First-principles data

elementary step Rh(CH<sub>2</sub>CHCH<sub>2</sub>)(CO)<sub>2</sub>* → Rh(CO)<sub>2</sub>* + CH<sub>2</sub>CHCH<sub>2</sub>* on Rh(211) at an H precoverage of 11.2 nm⁻², simulation cell of 1.07 nm² in the surface plane | rev-vdW-DF2 | Rh-C bond length in the transition state (breaking bond): 2.33 Å | modulus of the imaginary harmonic frequency of the transition structure on a rigid slab: 111 cm-1 | net charge on the adsorbate at the saddle point (Bader partitioning): -0.13 e | zero-point vibrational energy correction to the forward reaction barrier: 0.00 eV